Calculated properties

r²SCAN + dilute-defect thermodynamics run on Cu3Al (Pmmn), off-stoichiometric with 0.2 at% extra Al, axes chosen so that a < b (remark: this method missed its lab check on diffusion in compounds) finished: Q_eff for Al vacancy-mediated diffusion, ∥ b, 300 °C (E_f + Em) = 2.74 eV, Q_eff for Cu vacancy-mediated diffusion, ∥ b, 300 °C (E_f + Em) = 1.80 eV, Q_eff ∥ b (300 °C, Cu antisite-vacancy pair, formation + migration) = 3.25 eV, sum of effective formation and migration energies for Cu interstitial diffusion along b at 300 °C = 3.40 eV
r²SCAN+rVV10//rev-vdW-DF2 run on CH3CH(CH3)NCHCHNC(CH2)CH3 on Ni/Si-terminated NiSi(111) (remark: the same calculation in rev-vdW-DF2 missed its lab check) finished: chemisorption or physisorption energy (negative if bound) = -4.77 eV, ΔE_form with CH4, NH3 and H2 gases as the energy reference = 6.10 eV
r²SCAN+rVV10 run on InCl3 adsorbed on monolayer MoS2 (freestanding), non-dissociative adsorption, θ = 0.72 nm⁻² finished: Bader charge on the adsorbate (net, positive for electron loss) = -0.09 e, adsorbate-induced shift of the vacuum level = 0.70 eV
PBEsol with a finer k-mesh on r²SCAN+rVV10 geometries run on ferroelectric Pca2_1 Hf0.5Zr0.5O2(111) film sandwiched between Ru(0001) electrodes under short-circuit conditions, 6 cation planes thick, ordered alloy, hcp Ru strained to fit the film, abrupt single-domain model, polarization counted from cubic fluorite, with 1/2 O removed and 1/2 N added for each outermost cation at its top interface, polarized away from the top interface (remark: not checked against measurements; includes any change in the interface's reconstruction) finished: energy change from the stoichiometric interface (relative to O2 and N2 at 0 K, uncorrected) = 2.09 eV per O replaced
DFT-HSE06 run on alpha-quartz SiO2 (P3_221), Cr_Si, total magnetic moment 2 μB for q = 0 and 3 μB for q = -1 (remark: such values missed their lab check) finished: 0 K emission peak width (FWHM) for capture of a CBM electron by the 0 charge state = 0.62 eV, emission FWHM at 0 K for hole capture in charge state -1 = 0.64 eV
DFT-r2SCAN run on amorphous InGaZnO4 of low density (4.75 g/cm³), In atom (neighbours O at 2.04, 2.16 and 2.16 Å; nearest metal Zn at 2.96 Å; 1.96 Å from the defect) with the most spin in its sphere at an O vacancy (charge +1; the missing O was bonded to 2 In and 1 Zn; nearest metals In at 2.0 Å, In at 2.5 Å, Zn at 2.7 Å, Ga at 3.3 Å and In at 3.6 Å) (remark: not checked against measurements; a learned potential made the glass; this method's Ga and In couplings were 30 to 70% too small in two measured radicals; the isotropic part lacks core polarization; this form is never the stable one in HSE06) finished: isotropic hyperfine constant A_iso of ¹¹⁵In = 4575 MHz, A_min(¹¹⁵In) (hyperfine principal value of smallest magnitude) = 4478 MHz, principal ¹¹⁵In hyperfine coupling constant of intermediate magnitude = 4484 MHz, ¹¹⁵In hyperfine interaction along the principal axis of strongest coupling = 4762 MHz
LAK run on Hf2CuSb3 (P-4m2), r2SCAN-relaxed structure finished: G/A (ballistic) across (001) = 0.257 ×10¹⁵ S/m², G/A (ballistic) across (100) = 0.496 ×10¹⁵ S/m², G/A (ballistic) across (110) = 0.461 ×10¹⁵ S/m², G/A (ballistic) across (101) = 0.468 ×10¹⁵ S/m², G/A (ballistic) across (111) = 0.451 ×10¹⁵ S/m²
HSE06 on r²SCAN geometries run on BaTiO3 (P4mm), (100) cleavage, tetragonal perovskite structure, cut between atomic planes 1.99 Å apart, with Ti and O outermost on one side and Ba and O on the other (remark: not checked against measurements; in r2SCAN the structure is unstable, or nearly so, even before it's strained; may depend on the slab's thickness) finished: relaxed cleavage energy (sum over both faces, 1×1 cell) = 2.01 J/m²
PBE0-D3(BJ) run on gaseous SnH3(nPr) finished: Sn-H internuclear separation (center-ligand) = 1.712 Å, Sn-C internuclear separation (center-ligand) = 2.149 Å, intrinsic atomic orbital (IAO) charge of the central Sn atom = 0.68 e, QTAIM charge on the central Sn = 1.42 e
rev-vdW-DF2 run on interstitial oxygen impurity just beneath the (110) face of tantalum, O: 1.6 at./nm², strongest-binding site 2.15–4.3 Å deep finished: O vibrational frequency (lowest of three modes, frozen lattice) = 342 cm^-1, intermediate frequency among the three frozen-host vibrational modes of the oxygen atom = 357 cm^-1, largest of the three oxygen vibration frequencies in the rigid-lattice approximation = 679 cm^-1
B2GP-PLYP-D3(BJ)//ωB97X-D3(BJ) run on gas-phase ion-pair formation e⁻ + C3F8 → n-C3F7⁺ + F⁻ + e⁻, parent molecule: octafluoropropane (remark: not checked against measurements) finished: thermochemical threshold at 0 K = 11.01 eV
DFT-r2SCAN run on wurtzite AlN co-doped with Ca (8.33% of cation sites) and Hf (8.33% of cation sites), (0001) film, -3% epitaxial strain, one Al40Ca4Hf4N48 SQS supercell, single-domain state (remark: the same calculation in r2SCAN+rVV10 missed its lab check) finished: piezoelectric charge constant d33,f of a clamped film, perpendicular to the film plane = 2.78 pm/V
r²SCAN-D4//ωB97X-D3(BJ) run on gas-phase dissociative ionization e⁻ + α-terpinene → C7H9⁺ (SMILES CC1=CC=[C]CC1) + iPr + 2 e⁻, parent molecule: 1-isopropyl-4-methyl-1,3-cyclohexadiene (remark: a ground state's spin is unsure) finished: thermochemical threshold at 0 K = 11.28 eV
HSE06 on r²SCAN geometries run on amorphous GaZnO_x (Ga/Zn = 1/2), Zn atom (bonded to 4 O; 3.94 Å from the defect) at interstitial H (charge -1; as a hydroxyl; nearest metals Zn at 2.3 Å, Zn at 2.4 Å, Ga at 2.6 Å, Ga at 2.6 Å and Ga at 2.9 Å) (remark: such values missed their lab check; a learned potential made the glass; metals trap two of the electrons, and in HSE06 such forms are almost never as stable as charge +1) finished: ⁶⁷Zn quadrupole coupling C_Q (eQV_zz/h) = 31.2 MHz
rev-vdW-DF2//r²SCAN+rVV10 run on bare (-111) surface of monoclinic HfO2, etch step *HfBr + HBr(g) → *HfBr-Br + H (on 1 O) (HBr splitting its H-Br bond; once the site has reacted with 1 HBr), cell area 1.31 nm² (remark: not checked against measurements; the product isn't quite the equation's; the saddle may be that of another motion) finished: reverse barrier from an intermediate = 0.57 eV
DFT-r2SCAN run on wurtzite AlN (P63mc), B on Al's site next to O on N's site, in its lowest form at each charge (remark: not checked against measurements) finished: relaxation volume ΔV_rel of the +1 charge state, Fermi energy at the valence band edge = -7.0 Å^3, relaxation volume at charge +1, Fermi level at the bottom of the conduction band = -0.3 Å^3, change in formation energy per unit tensile biaxial strain in the (001) plane for charge state +1 with the Fermi level at the valence band maximum = 190 meV/%, dE_f/dε for uniaxial stress ∥ [100] (ε > 0 in tension, q = +1, EF = E_VBM, min. over orientations) = 31 meV/%, max. dE_f/dε over orientations (uniaxial stress ∥ [100], tensile ε > 0, q = +1, EF = E_VBM) = 142 meV/%